First-principles data

Formula  Space group  Method  Result
ThW6Se6S2  R-3  r2SCAN+rVV10  density 10.35 g/cm³; cohesive energy 5.96 eV/atom
Nb5AlSb3  P63/mcm  r²SCAN  density 8.49 g/cm³; energy above competing phases 198 meV/atom; cohesive energy 5.02 eV/atom; states at Fermi level 0.92 per eV per atom